First-principles data

[TASK] near-interface Si dangling bond (three N neighbours) with an extra S, SiO₂ on Si₃N₄, within non-crystalline Si₃N₄, 6.8 Å from interface no. 1 (remark: one site in one model; a metastable level in HSE06; a lower structure may be missing; the passivant also bonds to other atoms; the same calculation in HSE06 missed its lab check): transition level above valence band of amorphous Si3N4 (-1/-2) = 2.88 eV, transition level above valence band of amorphous Si3N4 (-2/-3) = 2.06 eV